{"compound": "ZnRbP", "space_group": "P4/nmm, no. 129", "method": "r2SCAN+rVV10", "ΔE_f [eV atom⁻¹]": -0.5}
{"compound": "ordered Ga0.2Al0.8N", "space_group": "P3m1, no. 156", "method": "r²SCAN", "ΔE_f [eV atom⁻¹]": -1.4}
{"compound": "AlReSi", "space_group": "Imm2, no. 44", "method": "r²SCAN", "ΔE_f [eV atom⁻¹]": -0.5}
{"compound": "Na2BeSi2O6", "space_group": "I-42m", "method": "r²SCAN", "ΔE_f [eV atom⁻¹]": -2.7}